Computed values

Crystal; Symmetry; Case; Method; Result
Cs2TlCl5; I4mm; neutral vacant Tl site, supercell of 32 atoms; r2SCAN+rVV10; "net spin magnetization integrated over the cell 1 Bohr magnetons; maximum local spin moment 0.324 Bohr magnetons"
PtNiS4; P2/m; sheet, 2 monolayers; r2SCAN+D3(BJ); cleavage energy 0.45 J m⁻²
Li2SiO3(110) surface; Cmc21; thickness t = 9.3 Å; r2SCAN+D3(BJ); IP 5.98 eV
Ni10PbSiAs2; I4/mmm; -; GGA-PBEsol; ΔEf -0.21 eV atom⁻¹